Computed values

Q: What does HSE06 hybrid DFT give for hexagonal Mg<sub>3</sub>Y<sub>3</sub>AuSi<sub>2</sub> in P-62m?
A: The DOS near E<sub>F</sub> (about ±0.2 eV) is 0.153 states/eV per atom.

Q: What does HSE06 hybrid DFT give for hexagonal CaPdO<sub>3</sub> in P6<sub>3</sub>/mmc (at 12 GPa)?
A: The calculated bandgap is 2.99 eV.

Q: What does HSE06 hybrid DFT give for K2ZrTaS6 in Fm-3m?
A: The bulk modulus is 79 GPa.

Q: What does r2SCAN meta-GGA give for cubic SiC<sub>2</sub>N<sub>4</sub> in Pn-3m (+1% biaxial strain in the (001) plane)?
A: The electron effective mass is 1.22 m_e.

Task: estimate the PBEsol+DMFT result for orthorhombic AgTlMnTe<sub>2</sub> in F222 (at 0.5 GPa).
Answer: largest lasting magnetic moment of any d shell in the paramagnetic regime 4.777 μB and instantaneous d-shell moment (maximum over sites) 4.801 μB

Task: estimate the r2SCAN meta-GGA result for rhombohedral YZrTiNi<sub>9</sub> in R3m (+1% biaxial strain in the (0001) plane).
Answer: ε<sub>zz</sub> (z normal to the (0001) plane) -0.751 %

Task: estimate the PET-OMat-S (machine-learned potential) result for tetragonal lithium potassium tungstate in I-4.
Answer: isotropic shear modulus μ (Hill approximation) 6.77 GPa, Young's modulus E in the Hill approximation 18.55 GPa, elastic tensor component C<sub>11</sub> 32.45 GPa, elastic tensor component C<sub>12</sub> 19.85 GPa, elastic tensor component C<sub>13</sub> 20.50 GPa and elastic tensor component C<sub>33</sub> 28.78 GPa

Task: estimate the GFN1-xTB (tight binding) result for Ni3Si in Pm-3m (-2% biaxial strain in the (110) plane).
Answer: volume per atom 12.5 A^3/atom